formula, space group, system, method, remark, result
nickel monoxide, -, 2D sheet, GGA-PBE, -, N(E) within ~0.4 eV of E_F 0.840 states/eV per atom; spin polarization P close to the Fermi level -49.49 %; maximum zone-centre phonon frequency ω_max of the modelled cell 552.2 cm-1; maximum spin magnetic moment on a single atom 0.972 μB
lanthanum vanadium trioxide, "Pm3̄m, No. 221", -, WC, not the ground state; doubtful, magnetization M 0.11 μB/atom
ordered Sr₀.₅Ca₀.₅Hf₀.₅Ti₀.₅O₃, "F4̄3m, No. 216", -, r²SCAN, -, formation energy from the elements -3.55 eV per atom
AlGaNP, "P3m1, No. 156", biaxially strained by -2% in the (0001) plane, GGA-PBEsol, without LO-TO splitting, top zone-centre optical mode 546 cm-1
SnHg₄Se₄Te, "R3m, No. 160", -, GGA-PBE, -, volume 26.0 A^3/atom
orthorhombic nickel monosilicide, "Pnma, No. 62", biaxially strained by -1% in the (001) plane, GGA-PBE, -, longest Ni bond length in the first coordination shell 2.724 angstrom; strain component in the direction normal to (001) 1.105 %
NbWS4, P-6m2, -, rVV10, -, stiffness matrix element C33 61.20 GPa; stiffness matrix element C44 9.70 GPa
Ti₂HfSiO₈, "Pmmm, No. 47", at a pressure of 2.5 GPa, GGA-PBEsol, -, m_h* (harmonic average over directions) 2.254 m_e